Calculations on the etch step *Al + *F → AlF(g) (the Al is an adatom, and takes F from the terrace) on Al(111) with a terrace F coverage of 0.9 nm⁻² (1.10 nm² supercell) with r2SCAN+rVV10 yield an Al-F separation at the saddle point (bond formed in the reaction) of 2.70 Å and a lower-bound estimate of the imaginary harmonic frequency at the transition state of 93 1/cm.